Calculated properties

[r2SCAN] AuTiZr2O (space group P4/mmm, tetragonal): imaginary part of the interband dielectric function at 3 eV = 11, imaginary part of the interband dielectric function at 5 eV = 7.0
[r2SCAN] AlIn4Y5 (space group P4/mmm, tetragonal): imaginary part of the interband dielectric function at 3 eV = 12, imaginary part of the interband dielectric function at 5 eV = 5.3
[r2SCAN] Ga3ZnY2 (space group P3m1, trigonal): imaginary part of the interband dielectric function at 0.5 eV = 52, imaginary part of the interband dielectric function at 0.75 eV = 24, imaginary part of the interband dielectric function at 1 eV = 26, imaginary part of the interband dielectric function at 1.25 eV = 27, imaginary part of the interband dielectric function at 1.5 eV = 19, imaginary part of the interband dielectric function at 2 eV = 21
[r2SCAN] Ti4CSe5 (space group C2/m, monoclinic): imaginary part of the interband dielectric function at 3 eV = 8.8, imaginary part of the interband dielectric function at 5 eV = 8.7
[r2SCAN] Sn2Zr2Hf3 (space group C2/m, monoclinic): imaginary part of the interband dielectric function at 3 eV = 16, imaginary part of the interband dielectric function at 5 eV = 11
[r2SCAN] CoNi2Ge (space group I4/mmm, tetragonal): imaginary part of the interband dielectric function at 0.5 eV = 69, imaginary part of the interband dielectric function at 0.75 eV = 73, imaginary part of the interband dielectric function at 1 eV = 57, imaginary part of the interband dielectric function at 1.25 eV = 39, imaginary part of the interband dielectric function at 1.5 eV = 35, imaginary part of the interband dielectric function at 2 eV = 25
[r2SCAN] Mg2Ni2Ge3 (space group C2/m): imaginary part of the interband dielectric function at 3 eV = 15, imaginary part of the interband dielectric function at 5 eV = 9.8
[r2SCAN] Ru2FeV (space group Fm-3m, cubic): imaginary part of the interband dielectric function at 3 eV = 34, imaginary part of the interband dielectric function at 5 eV = 10
[r2SCAN] Sc4Au5In (space group P4/mmm): imaginary part of the interband dielectric function at 3 eV = 9.5, imaginary part of the interband dielectric function at 5 eV = 8.6
[r2SCAN] Mg2Ir2Ge3 (space group C2/m): imaginary part of the interband dielectric function at 3 eV = 13, imaginary part of the interband dielectric function at 5 eV = 11
[r2SCAN] ScCrRh2 (space group P4/mmm): imaginary part of the interband dielectric function at 3 eV = 11, imaginary part of the interband dielectric function at 5 eV = 14
[r2SCAN] GaCuPt2La (space group I-4m2, tetragonal): imaginary part of the interband dielectric function at 0.5 eV = 61, imaginary part of the interband dielectric function at 0.75 eV = 48, imaginary part of the interband dielectric function at 1 eV = 42, imaginary part of the interband dielectric function at 1.25 eV = 21, imaginary part of the interband dielectric function at 1.5 eV = 15, imaginary part of the interband dielectric function at 2 eV = 15
[r2SCAN] CsCl-type AlNi: imaginary part of the interband dielectric function at 0.5 eV = 4.2, imaginary part of the interband dielectric function at 0.75 eV = 1.4, imaginary part of the interband dielectric function at 1 eV = 1.2, imaginary part of the interband dielectric function at 1.25 eV = 3.1, imaginary part of the interband dielectric function at 1.5 eV = 3.7, imaginary part of the interband dielectric function at 2 eV = 6.0
[r2SCAN] Pd4Nb5Si4 (space group I4/m, tetragonal): imaginary part of the interband dielectric function at 0.5 eV = 76, imaginary part of the interband dielectric function at 0.75 eV = 53, imaginary part of the interband dielectric function at 1 eV = 41, imaginary part of the interband dielectric function at 1.25 eV = 32, imaginary part of the interband dielectric function at 1.5 eV = 27, imaginary part of the interband dielectric function at 2 eV = 21
[r2SCAN] TaV2Mn3 (space group P4/mmm): imaginary part of the interband dielectric function at 0.5 eV = 76, imaginary part of the interband dielectric function at 0.75 eV = 54, imaginary part of the interband dielectric function at 1 eV = 34, imaginary part of the interband dielectric function at 1.25 eV = 32, imaginary part of the interband dielectric function at 1.5 eV = 33, imaginary part of the interband dielectric function at 2 eV = 26
[r2SCAN] Ni5ZnTe (space group P4/mmm): imaginary part of the interband dielectric function at 0.5 eV = 96, imaginary part of the interband dielectric function at 0.75 eV = 113, imaginary part of the interband dielectric function at 1 eV = 85, imaginary part of the interband dielectric function at 1.25 eV = 55, imaginary part of the interband dielectric function at 1.5 eV = 33, imaginary part of the interband dielectric function at 2 eV = 19
[r2SCAN] Al2Ir2Co3Ti (space group P-4m2, tetragonal): imaginary part of the interband dielectric function at 0.5 eV = 22, imaginary part of the interband dielectric function at 0.75 eV = 13, imaginary part of the interband dielectric function at 1 eV = 19, imaginary part of the interband dielectric function at 1.25 eV = 21, imaginary part of the interband dielectric function at 1.5 eV = 25, imaginary part of the interband dielectric function at 2 eV = 29
[r2SCAN] Zn3CuCa4 (space group Pmm2, orthorhombic): imaginary part of the interband dielectric function at 3 eV = 3.2, imaginary part of the interband dielectric function at 5 eV = 3.1
[r2SCAN] WMn2B4 (space group Immm): imaginary part of the interband dielectric function at 3 eV = 15, imaginary part of the interband dielectric function at 5 eV = 9.9
[r2SCAN] Cu5Ge (space group Cmmm, orthorhombic): imaginary part of the interband dielectric function at 3 eV = 8.2, imaginary part of the interband dielectric function at 5 eV = 7.2
[r2SCAN] Sn4AuPd15 (space group P4/mmm, tetragonal): imaginary part of the interband dielectric function at 0.5 eV = 104, imaginary part of the interband dielectric function at 0.75 eV = 66, imaginary part of the interband dielectric function at 1 eV = 47, imaginary part of the interband dielectric function at 1.25 eV = 46, imaginary part of the interband dielectric function at 1.5 eV = 34, imaginary part of the interband dielectric function at 2 eV = 27
[r2SCAN] AgZr3C (space group Cmcm, orthorhombic): imaginary part of the interband dielectric function at 3 eV = 11, imaginary part of the interband dielectric function at 5 eV = 8.4
[r2SCAN] Ir3La4 (space group C2/m, monoclinic): imaginary part of the interband dielectric function at 3 eV = 15, imaginary part of the interband dielectric function at 5 eV = 8.9
[r2SCAN+rVV10] BiYLaTe (space group R3m, rhombohedral): imaginary part of the interband dielectric function at 0.5 eV = 2.9, imaginary part of the interband dielectric function at 0.75 eV = 1.0, imaginary part of the interband dielectric function at 1 eV = 0.61, imaginary part of the interband dielectric function at 1.25 eV = 0.87, imaginary part of the interband dielectric function at 1.5 eV = 3.0, imaginary part of the interband dielectric function at 2 eV = 5.5
[r2SCAN] Ni12NbGe3 (space group P4/mmm, tetragonal): imaginary part of the interband dielectric function at 3 eV = 14, imaginary part of the interband dielectric function at 5 eV = 9.1
[r2SCAN] GaPtPdLi (space group I-4m2, tetragonal): imaginary part of the interband dielectric function at 0.5 eV = 21, imaginary part of the interband dielectric function at 0.75 eV = 34, imaginary part of the interband dielectric function at 1 eV = 24, imaginary part of the interband dielectric function at 1.25 eV = 19, imaginary part of the interband dielectric function at 1.5 eV = 17, imaginary part of the interband dielectric function at 2 eV = 14
[r2SCAN] Ga6MnLa (space group P4/mmm, tetragonal): imaginary part of the interband dielectric function at 3 eV = 19, imaginary part of the interband dielectric function at 5 eV = 8.4
[r2SCAN] AuAg4O4 (space group I4/m, tetragonal): imaginary part of the interband dielectric function at 0.5 eV = 4.2, imaginary part of the interband dielectric function at 0.75 eV = 4.3, imaginary part of the interband dielectric function at 1 eV = 3.1, imaginary part of the interband dielectric function at 1.25 eV = 1.2, imaginary part of the interband dielectric function at 1.5 eV = 2.1, imaginary part of the interband dielectric function at 2 eV = 4.3
[r2SCAN] SnAgSc (space group P-62m, hexagonal): imaginary part of the interband dielectric function at 3 eV = 13, imaginary part of the interband dielectric function at 5 eV = 9.2
[r2SCAN] In6Au2Pt (space group Immm, orthorhombic): imaginary part of the interband dielectric function at 0.5 eV = 43, imaginary part of the interband dielectric function at 0.75 eV = 31, imaginary part of the interband dielectric function at 1 eV = 23, imaginary part of the interband dielectric function at 1.25 eV = 16, imaginary part of the interband dielectric function at 1.5 eV = 11, imaginary part of the interband dielectric function at 2 eV = 13
[r2SCAN] GaMo5Nb6 (space group Immm, orthorhombic): imaginary part of the interband dielectric function at 0.5 eV = 84, imaginary part of the interband dielectric function at 0.75 eV = 76, imaginary part of the interband dielectric function at 1 eV = 60, imaginary part of the interband dielectric function at 1.25 eV = 47, imaginary part of the interband dielectric function at 1.5 eV = 44, imaginary part of the interband dielectric function at 2 eV = 32
[r2SCAN] Zr5N6 (space group C2/m, monoclinic): imaginary part of the interband dielectric function at 3 eV = 7.1, imaginary part of the interband dielectric function at 5 eV = 5.6